Computed values

a-Se₆₁Te₁₆In₁₃Ge₁₀ | r²SCAN+rVV10 (remark: a learned potential made the glass; this method failed its lab check; its conductivities tend to be low) | Allen-Feldman thermal conductivity (100 K) 0.133 W/(m K) | Allen-Feldman thermal conductivity (150 K) 0.140 W/(m K) | Allen-Feldman thermal conductivity (200 K) 0.142 W/(m K) | Allen-Feldman thermal conductivity (250 K) 0.144 W/(m K) | Allen-Feldman thermal conductivity (400 K) 0.145 W/(m K) | Allen-Feldman thermal conductivity (500 K) 0.146 W/(m K)
amorphous Sb15Ge9S44Te32 | r²SCAN+rVV10 (remark: a learned potential made the glass) | harmonic heat capacity (100 K) 0.207 J/(g K) | harmonic heat capacity (150 K) 0.248 J/(g K) | harmonic heat capacity (200 K) 0.271 J/(g K) | harmonic heat capacity (250 K) 0.284 J/(g K) | harmonic heat capacity (300 K) 0.292 J/(g K) | harmonic heat capacity (400 K) 0.300 J/(g K)